Calculated properties

At the PET-OMAD-S (machine-learned potential) level, NaHg2LaP2 (space group P-3m1) (remark: doubtful: it relaxed to a cell whose proportions differ from the given one's by over 8%; without LO-TO splitting) shows a highest-frequency Γ mode without LO–TO splitting of 200 cm-1.
At the WC level, BaLuTe2H (space group P4/mmm, No. 123) (with the lattice vectors of BaLuTe2F) shows a computed smallest valence-to-conduction band gap at the same k-point of 0.897 eV.
At the DFT-r2SCAN level, Sr2ZrTaO6 (space group Fm-3m, No. 225) ([110] axis strained uniaxially by -1%) shows a theoretical density of 6.620 g cm⁻³, an average nearest-neighbor distance of 2.179 Å, a shortest Ta nearest-neighbour distance of 1.996 Å, a distance from Ta to its farthest first-shell neighbor of 2.002 Å and an average Poisson strain of 0.330 %.
At the PBEsol+D3(BJ) level, C2H6Zn (space group P21/c, No. 14) shows a cell volume per atom of 8.6 Å³/atom.